DFT results

At the rev-vdW-DF2 level, orthorhombic La-Pt-Zn-Ag compound La2Pt4ZnAg3 [C222] (biaxial ε∥ = -2%, (100) plane) shows a density of electronic states g(E) within roughly 0.2 eV on either side of the Fermi level of 0.402 states/eV per atom.
At the DFT-LDA level, AlBAs2 [P-4m2] (+0.8% uniaxial strain along [001]) shows an energy difference ΔE with respect to the unstrained lattice of 0.523 meV atom⁻¹ and an axial stress under uniaxial loading (tensile positive) of 1.291 GPa.